H loss from adsorbed HCOOH to give COOH* and H* on Mo(110) after preadsorption of 2.3 C5H5 per nm² (1.75 nm² cell) was studied in harmonic transition-state theory on rev-vdW-DF2 (remark: this method missed its lab check on clean surfaces' barriers; any barrier to entering the layer is left out), where its log10 of the reaction probability per collision from the gas (300 °C, if the layer doesn't block it) equals 0.0.